Crystal, Symmetry, Theory, Mean atomic volume [Å^3/atom]
AlNTi, "P6_3/mmc, #194", r2SCAN meta-GGA, 11.4
Co2PtS3, "P-3m1, #164", r2SCAN+rVV10, 15.3
P2Sr3, "Pnma, #62", r2SCAN meta-GGA, 30.2
F8GeIr, "P-1, #2", r2SCAN+rVV10, 11.8